At the PET-MAD-S 1.6 (machine-learned potential) level, moissanite-6H (SiC) (initial symmetry P63mc) shows an energy difference ΔE with respect to the R3m phase of -1.25 meV atom⁻¹.

At the LDA level, ordered Cd0.5Zn0.5S (P3m1, No. 156) (remark: doubtful: it includes the strain energy of another functional's geometry) shows an energy difference ΔE with respect to the R3m phase of 1.47 meV atom⁻¹.

At the r2SCAN+rVV10 level, GeSb2S4 (I-4m2, No. 119) shows an energy difference ΔE with respect to the R3m phase of 44.99 meV atom⁻¹.

At the r2SCAN+rVV10 level, Cd2SeTe (P3m1) (remark: doubtful: it includes the strain energy of another functional's geometry) shows an energy difference ΔE with respect to the R3m phase of 1.47 meV atom⁻¹.